DFT results

1. surface reaction NH_ad → H_ad + N_ad on Mo(110) in the presence of 12.5 coadsorbed NH per nm², 1.12 nm² cell: harmonic transition-state theory on optB88-vdW//rev-vdW-DF2 (remark: the same calculation in rev-vdW-DF2 missed its lab check on clean surfaces' barriers) log10 of the backward rate constant in s⁻¹ (300 °C, per site at unit coverages) -0.2
2. H-containing amorphous SiOCN (11 at.% H, simulated as Si40O40N18C10H14), reaction Si-C + H2 → Si-H + H-C of one molecule with one Si-C bond, at one 1.99 Å bond picked for a low transition state, with the attacked Si bonded to 2 O, 1 N and 1 C, and the leaving C to 4 Si at angles of 101°, 109° and 119° to the bond, in the product: r2SCAN+rVV10 (remark: the glass is a bond-switching model) Bader charge of the attacked Si 3.10 e, Bader charge of the leaving C -2.14 e, Bader charge of the molecule's attacking H -0.66 e, Bader charge of the transferred H 0.05 e
3. tetragonal (P42/nmc) ZrO2 with La on 6.25% of the cation sites and compensating vacancies on 1.56% of the O sites, clamped to the polar phase's (111) plane at -2% biaxial strain, in its own lowest orientation, one quasi-random Zr30La2O63 cell: r²SCAN (remark: not checked against measurements; the tetragonal cell is distorted, and is tetragonal only on average) shortest edge of the pseudocubic cell 5.127 Å, middle edge of the pseudocubic cell 5.129 Å, longest edge of the pseudocubic cell 5.277 Å
4. wurtzite AlN co-doped with Ca (4.17% of cation sites) and Hf (4.17% of cation sites), stress-free, one quasi-random Al44Ca2Hf2N48 cell: LDA (remark: the same calculation in r2SCAN+rVV10 missed its lab check) electromechanical coupling kt² 10.7 %
5. low-density a-InGaZnO4 (ρ = 5.24 g/cm³), In atom (bonded to 5 O; 2.78 Å from the defect) at interstitial H (charge -1; as a hydroxyl; nearest metals In at 2.6 Å, In at 2.6 Å, Ga at 2.7 Å, Ga at 2.8 Å and In at 2.8 Å): r²SCAN (remark: such values missed their lab check, which had only other elements; a learned potential made the glass; metals trap two of the electrons, and in HSE06 such forms are almost never as stable as charge +1) quadrupole coupling C_Q of ¹¹⁵In -314 MHz, field-gradient asymmetry η 0.76
6. HfO2 on SiO2 (both amorphous, model 2), O atom (bonded to 1 Si at 1.65 Å and 2 Hf at 2.01 to 2.28 Å; 0.5 Å into the amorphous HfO2 from the interface) in a stack: PBEsol ΔSCF on HSE06 geometries (remark: atoms' shifts narrowly missed their lab check; one small model of the interface) core-level O 1s binding-energy shift (relative to the mean line inside the amorphous HfO2) 1.22 eV, initial-state part of the O 1s shift (relative to the mean line inside the amorphous HfO2) 0.50 eV, final-state (screening) part of the O 1s shift (relative to the mean line inside the amorphous HfO2) 0.72 eV
7. baddeleyite-type hafnia, Li_Hf defect: r2SCAN with HSE06 band edges + a polaron self-interaction correction (remark: a charge may not be stable; the host's gap may be too narrow; the carriers probably lie mostly on the host's atoms) transition level above valence band (-2/-3) 1.60 eV, transition level below conduction band (-2/-3) 4.09 eV
8. gas-phase dissociation Zr(MeCp)2Me(OMe) → Zr(MeCp)2(OMe) + CH3: ωB97M-V//ωB97X-D3(BJ) (remark: not checked against measurements) bond dissociation energy at 0 K 2.55 eV